Crystal  Symmetry  experiment  Theory  Remark  Enthalpy of formation [eV atom⁻¹]
rhombohedral CaZnGa2  R-3m, rhombohedral  -  AM05  -  -0.31
tetragonal HfTi2Mg  P4/mmm, tetragonal  -  PBEsol  -  0.15
Na2InBi  Cmcm  -  r2SCAN  -  -0.28
tetragonal Sr2P  I41/amd, tetragonal  -  optB88-vdW  doubtful: it includes the strain energy of another functional's geometry  -0.90
tetragonal CdHgC4N4S4  I-4, tetragonal  -  r²SCAN+D3(BJ)-ATM  doubtful: it includes the strain energy of another functional's geometry  0.09
trigonal SnSe  P3m1, trigonal  SnSe (SOL-B): formation enthalpy -22.6 kcal/mol (298 K)  LDA  -  -0.33
tetragonal ScZrSi2Bi2  P4mm, tetragonal  -  PBEsol  -  -0.46
TiNiCo4  F-43m  -  PBEsol  -  -0.12